DFT results

- GaTeCl [Pnnm], at 300 K: r2SCAN+rVV10 lattice thermal conductivity (a) 2.3 W/(m K), lattice thermal conductivity (b) 0.80 W/(m K), lattice thermal conductivity (c) 3.4 W/(m K)
- CuRhSiS<sub>4</sub> [Imma], at 300 K: r2SCAN meta-GGA lattice thermal conductivity (a) 14 W/(m K), lattice thermal conductivity (b) 14 W/(m K), lattice thermal conductivity (c) 14 W/(m K)
- Mg<sub>2</sub>HgZn<sub>2</sub>Se<sub>5</sub> [I-4m2], at 300 K: r2SCAN+rVV10 lattice thermal conductivity 2.4 W/(m K), isotopically pure lattice thermal conductivity 2.5 W/(m K), lattice thermal conductivity in 100 nm grains 1.9 W/(m K), lattice thermal diffusivity 1.5 mm²/s, isochoric heat capacity 1.55 MJ/(m³ K), heat capacity weighted anharmonic linewidth percent of frequency 2.9
- Mn<sub>2</sub>WSe<sub>4</sub> [P1], at 300 K: r2SCAN meta-GGA lattice thermal conductivity 2.9 W/(m K), isotopically pure lattice thermal conductivity 2.9 W/(m K), lattice thermal conductivity in 100 nm grains 1.7 W/(m K), lattice thermal diffusivity 1.6 mm²/s, isochoric heat capacity 1.78 MJ/(m³ K), heat capacity weighted anharmonic linewidth percent of frequency 1.6